Calculated properties

| Formula | Symmetry | Case | Method | Remark | Result |
|---|---|---|---|---|---|
| Be2Cu4SnGeS8 | C2, monoclinic | - | MS2 | doubtful: it includes the strain energy of another functional's geometry | heat of formation -0.5 eV/atom |
| In4AlAs2Sb3 | Imm2, orthorhombic | (100) face, 4.4 Å thick | r2SCAN | - | electron affinity 3.7 eV |
| L12 Mn3Sb | Pm-3m | - | PBEsol | - | density of electronic states g(E) within roughly 0.2 eV on either side of the Fermi level 0.383 states/eV per atom; average band velocity magnitude at EF 2.352 10⁵ m/s; spin polarization near the Fermi level -7.44 %; maximum local spin moment 2.007 μ_B |
| Pd6AuIn8 | R-3, rhombohedral | (10-11) face, 12.5 Å thick | r²SCAN+SOC | doubtful: it includes the strain energy of another functional's geometry | surface energy γ 1.1 J m⁻² |
| Cs2ThI6 | P-3m1 | (0001) surface, 20.5 Å film | HSE06 | - | computed minimum direct band gap 4.123 eV |
| V3O7 | Pmmn, orthorhombic | neutral vacant O site (site 1 of 3), 40-atom supercell, O-rich conditions | r2SCAN | doubtful: it includes the strain energy of another functional's geometry | formation energy E_f 2.4 eV |
| WRh2 | Pnma | - | PET-OMAD-S (machine-learned potential) | - | bulk modulus B0 292 GPa |
| Pd8Ge | I4/mmm, tetragonal | neutral vacant Pd site (next to 2 Ge and 10 Pd), 27 atoms per supercell | HSE12s | - | density of electronic states g(E) within roughly 0.4 eV on either side of the Fermi level 0.708 states/eV per atom |
| NaCl-type YS | - | (001) face, 8.2 Å thick | r²SCAN+SOC | doubtful | electron work function 2.2 eV |
| Ca2AgIn | Fm-3m | (110) surface, 5.3 Å film | v2-sregTM | - | electron work function 3.1 eV |
| MgZn3Si2O8 | Imm2 | Li substituting for Mg, 1 in 4 | r²SCAN+D3(BJ) | - | computed largest Eg near the Fermi energy 3.127 eV; computed energy gap between occupied and unoccupied states 0.000 eV |
| VCoAs | Pnma | - | r2SCAN | doubtful | density of electronic states g(E) within roughly 0.4 eV on either side of the Fermi level 0.587 states/eV per atom; spin polarization near the Fermi level 32.46 %; maximum local spin moment 1.426 μ_B |
| MnP-type FeAs | Pnma, orthorhombic | (001) face, 11.8 Å thick | PBEsol | not the ground state | ⟨dNN⟩ 2.313 Å; slab thickness between the outermost nuclei 11.15 Å; shortest interatomic distance 2.261 Å |
| Sr2CaTaO6 | P2_1/c, monoclinic | La atom occupying a Ca lattice site, site fraction 1/4 | HSE06 | - | density of electronic states g(E) within roughly 0.4 eV on either side of the Fermi level 0.547 states/eV per atom |
| Ba2Au5As3 | C222, orthorhombic | Zn atom occupying an Au lattice site (site 4 of 4), site fraction 1/15 | optB88-vdW | - | density of electronic states g(E) within roughly 0.4 eV on either side of the Fermi level 0.338 states/eV per atom |
| YScTi2O7 | C2, monoclinic | N atom occupying an O lattice site (site 3 of 4), N doping level: 4.76% | r2SCAN | - | total magnetic moment per cell 1 μ_B; maximum local spin moment 0.566 μ_B |
| InGa5Al2Sb8 | P1, triclinic | neutral vacant Sb site (site 1 of 8), 32 atoms per supercell | r2SCAN | - | mean radial shift ⟨Δr⟩ of the defect's first neighbours (negative if inward) -0.140 Å; largest atomic shift in the host crystal 0.778 Å |
| Ti2As | P31m, trigonal | - | r2SCAN | - | density of electronic states g(E) within roughly 0.4 eV on either side of the Fermi level 0.943 states/eV per atom |
| SrRu2GeP | I4mm, tetragonal | Ca atom occupying a Sr lattice site, Ca doping level: 20% | r2SCAN | - | density of electronic states g(E) within roughly 0.4 eV on either side of the Fermi level 0.431 states/eV per atom |
| V3Ga2 | P4/mbm | - | r2SCAN | - | heat of formation -0.2 eV/atom |
| Lu2S3O | Cm, monoclinic | - | r²SCAN+D4 | doubtful | electron effective mass 0.76 m_e |
| NpOI | P4/nmm, tetragonal | - | LDA+U | - | computed E_gap 1.1 eV |
| RbKCdO2 | I4mm, tetragonal | (110) face, 11.3 Å thick | r2SCAN | - | valence band maximum below the vacuum level 4.1 eV |
| Sc4Cu2ZnAl | R-3m, rhombohedral | (11-20) face, 4.6 Å thick | r2SCAN | - | surface energy γ 1.4 J m⁻² |
| Ti6NO | P-31c, trigonal | neutral vacant O site, 64-atom simulation cell, with respect to the elemental phases | PBEsol | - | formation energy E_f 6.1 eV |
| Mg2Cd5HgS8 | Fmm2 | - | vdW-DF2 | - | electron effective mass 0.13 m_e |
| NbW4S10 | Cm | sheet, 1 layer | rev-vdW-DF2 | - | electron work function 5.9 eV |
| AgRa2ReS4O2 | I4/mmm, tetragonal | - | SCAN | doubtful: it includes the strain energy of another functional's geometry | ΔH_mix relative to AgRa2ReO6 (Fm-3m) and AgRa2ReS6 (Fm-3m) -16.52 meV per atom |
| BaPbSr2Hf2S8 | Amm2, orthorhombic | - | HSE06 | doubtful: the cell and its end members may not have kept one structure | ΔH_mix relative to BaSrHfS4 (Cmmm) and PbSrHfS4 (Cmmm) -3.136 meV per atom |
| nine-layer rhombohedral BaRuO3 | - | Rb atom occupying a Ba lattice site (site 1 of 2), Rb doping level: 16.7% | rev-vdW-DF2 | - | density of electronic states g(E) within roughly 0.4 eV on either side of the Fermi level 0.571 states/eV per atom |
| Ti2Pd5 | C2/c | - | r2SCAN | - | V/N 15 Å³/atom |
| V3Mo4 | R-3, rhombohedral | W atom occupying a Mo lattice site (next to 2 Mo and 6 V), site fraction 1/16 | PBEsol | - | density of electronic states g(E) within roughly 0.4 eV on either side of the Fermi level 0.723 states/eV per atom |